DFT results

transition-state theory on r2SCAN+rVV10 predicts that the reaction [C2H3O2]* + MoCl5 → Cl* + [C2H3O2]MoCl4* at a full inhibitor layer of acetic acid (bound by AcOH → C2H3O2* + ½ H2; 6.7 per nm²), less one molecule per cell, on clean Cu(111) (1.48 nm² surface unit cell, gas-phase pressure of 10 Pa) (remark: not checked against measurements; from a constrained structure, not a true saddle; the adsorbed precursor is ionized, so this holds only at about one per cell; the product can fall back, so it assumes a further step that takes 1 s; the rate leaves out the wait in a deeper state, so may be far too fast; the top may be a constrained point on the way into the layer; with estimated vibrations) has a log10(net TOF / s⁻¹) at 250 °C, without competing reactions of 4.1, a log10(net TOF / s⁻¹) at 400 °C, without competing reactions of 2.2 and a log10(net TOF / s⁻¹) at 550 °C, without competing reactions of -0.6.
RPBE ΔSCF on r2SCAN+rVV10 geometries gives an O atom (bonded to H and C) of intact adsorbed acetic acid on clean NiAl(110) surface (adsorbed at an areal density of 1.08/nm²) (remark: its lab check passed, but had no case like this; at best metastable, as a reacted form is lower) an E<sub>B</sub>(O 1s) (E<sub>F</sub> = 0, calibrated to one experimental line) of 533.55 eV.
HSE06 on r2SCAN+rVV10 geometries gives tetragonal HfO<sub>2</sub>:Lu,Ta (P42/nmc, 3.12% Lu and 3.12% Ta relative to all cations) (zero external stress, random alloy modelled by one Hf<sub>30</sub>LuTaO<sub>64</sub> SQS) (remark: not checked against measurements) a calculated band gap (counting any defect levels) of 5.64 eV.
r2SCAN gives the fluorine-on-oxygen substitutional defect in amorphous indium-gallium-zinc oxide (In:Ga:Zn molar ratio of 2:1:2) (charge -1, as a fluoride ion, with two electrons trapped near it, with F bonded to Zn at 1.97 Å, Zn at 2.19 Å, In at 2.36 Å) (remark: a learned potential made the glass; in a larger cell the conduction band may take its electrons) a harmonic frequency of the defect's highest localized mode with the host clamped of 378 cm-1 and a Bader charge q<sub>Bader</sub> of that F of -0.81 e.
rev-vdW-DF2//r2SCAN+rVV10 predicts that the reaction O-H* + GaCl3 → O-GaCl2* + HCl on amorphous SiO<sub>2</sub> surface with an OH density of 4.1 nm⁻² (A = 1.45 nm² per cell) (remark: r2SCAN+rVV10 missed its lab check on barriers; one patch of a glass that a learned potential made; the reference surface relaxed to a lower form; the slab has a lower form) has a saddle-point energy relative to the isolated reactants of -0.35 eV.
r2SCAN-D4//ωB97X-D3(BJ) predicts that the gas-phase dissociation Ta(vinyl)F4 → Ta(vinyl)F3 + F (remark: not checked against measurements) has a bond cleavage energy at 0 K of 6.15 eV.
r2SCAN predicts that amorphous gallium zinc oxide (Ga:Zn = 2:1 in atomic ratio) with interstitial oxygen (at a site where it rests at charge 0 as a peroxide ion, with O bonded to Ga at 1.89 Å, Ga at 2.00 Å, Zn at 2.45 Å, and O bonded to Zn at 1.97 Å, Ga at 2.07 Å) (remark: a learned potential made the glass; not checked against measurements, and a related check on crystals missed; a single hole may be bound too weakly; one site in one model) has an effective correlation energy U_eff of -0.45 eV.
r2SCAN+rVV10 gives a free-standing (112) film of 8 cation layers cut from tetragonal (P42/nmc) ZrO2 (indexed on a 3.6 × 3.6 × 5.2 Å cell, with 3 HCl taken up on each face per 37 Å² cell) (remark: not checked against measurements; it may have no barrier to the lower form; only metastable) a mean surface M–(μ_3-OH) distance of 2.28 Å, a ⟨q<sub>Bader</sub>⟩ of μ_3-OH at the surface of -0.70 e, an average bond length of surface H<sub>2</sub>O bonded to 1 metal atom of 2.23 Å and an average Bader charge of surface H<sub>2</sub>O bonded to 1 cation of -0.01 e.
ωB97M-V//ωB97X-D3(BJ) gives an intermediate of the gas-phase ligand exchange Mo(N(CH3)2)4 + Al(CH3)2Cl → Mo(N(CH3)2)3Cl + Al(N(CH3)2)(CH3)2 (S = 0, new bonds formed and old bonds not yet broken) (remark: not checked against measurements) a relative enthalpy at 298 K (vs. separated reactants) of -131.5 kJ/mol.
ωB97M-V//ωB97X-D3(BJ) gives the gas-phase dissociation InMe3(SMe2)⁻ (in loosely held pieces) → InMe2(SMe2) + CH3⁻ (remark: not checked against measurements; the ion is at best metastable; a dipole-bound anion wouldn't show in this basis) a D(0 K) of 2.70 eV.
PBE0-D3(BJ)//ωB97X-D3(BJ) gives the ionizing electron–BF<sub>2</sub>(NH<sub>3</sub>) collision producing BF<sub>2</sub> + NH<sub>3</sub>⁺ + 2e in the gas phase (remark: not checked against measurements) a thermochemical onset at 0 K of 10.87 eV.
r2SCAN gives H interstitial in amorphous InGaZnO<sub>4</sub> (q = -1, d(H–Zn) = 1.59 Å, 1.75 Å, d<sub>min</sub>(H···O) = 2.48 Å) (remark: a learned potential made the glass; this method's wavenumbers just missed their lab check) a highest harmonic wavenumber of H of 1818 cm-1 and a q<sub>Bader</sub>(H) of -0.41 e.
detailed balance with unit sticking on rev-vdW-DF2 predicts that Cu(hfac)(cod) adsorbed on Al-terminated θ-CuAl2(001) (cod: 1,5-cyclooctadiene, hfac: hexafluoroacetylacetonate) (remark: this method missed its lab check on binding energies; a bond is so stretched that an adsorbate may be little more than its pieces; some starts fell apart, so it may be short-lived) has a log10(k<sub>des</sub>/s⁻¹) at 200 °C of -13.7, a log10(k<sub>des</sub>/s⁻¹) at 300 °C of -7.9 and a log10(k<sub>des</sub>/s⁻¹) at 400 °C of -3.9.
harmonic transition-state theory on r2SCAN+rVV10//rev-vdW-DF2 predicts that amidinate ligand loss Al(Me-amd)(C<sub>2</sub>H<sub>5</sub>)* → Al(C<sub>2</sub>H<sub>5</sub>)* + Me-amd* on mixed Al/Sc-terminated Al<sub>3</sub>Sc(111) (Me-amd: N,N'-dimethylacetamidinate) (remark: the same calculation in rev-vdW-DF2 missed its lab check on barriers; DFT didn't follow the whole path) has a log10(k<sub>1</sub>/s⁻¹), forward step, T = 200 °C of 8.0, a log10(k<sub>1</sub>/s⁻¹), forward step, T = 300 °C of 8.7, a log10(k<sub>1</sub>/s⁻¹), forward step, T = 400 °C of 9.2 and a log10 of the reverse reaction rate per site in s⁻¹ at unit coverages and 300 °C of 8.9.
RPBE on rescaled r2SCAN geometries predicts that a freestanding 1.76-nm-thick (111)-oriented thin film of Rh (Fm-3m) (thickness of 8 atomic planes) (remark: not checked against measurements; the relaxation wasn't fully converged) has an energy ΔE above the bulk crystalline phase (T = 0 K) of 0.179 eV atom⁻¹ and an excess energy normalized by the nominal surface area at 0 K of 1.79 J/m2.
r2SCAN-D4//PBE0-D3(BJ) predicts that the gas-phase reaction Pb(OtBu)4 → Pb(OH)(OtBu)3 + Me2C=CH2 (remark: not checked against measurements) has a 298 K reaction enthalpy of 75.5 kJ/mol.